Simulation summary

| crystal | symmetry | system | method | remark | result |
|---|---|---|---|---|---|
| triclinic CaGe₂O₅ | - | at 6 GPa | hybrid DFT (HSE06) | doubtful: two programs disagree under PBEsol | shortest distance from Ge to its first shell of neighbours 1.730 Å |
| Zr₄Ir₄Si₃Ge | #6 | - | DFT (r2SCAN) | - | shortest distance from Ge to its first shell of neighbours 2.520 Å; longest distance from Ge to its first shell of neighbours 2.835 Å |
| monoclinic Cu2GeS3 | Cc | - | hybrid DFT (HSE06) | - | shortest distance from Ge to its first shell of neighbours 2.189 Å; longest distance from Ge to its first shell of neighbours 2.332 Å |
| A15 Nb3Ge | Pm-3n | -1.5% biaxial strain in the (111) plane | DFT (r2SCAN) | doubtful: the cells may differ in a second way, such as a distortion that only some of them made, so their differences needn't come from the stated change | shortest distance from Ge to its first shell of neighbours 2.861 Å; longest distance from Ge to its first shell of neighbours 2.869 Å; strain normal to the (111) plane 1.841 % |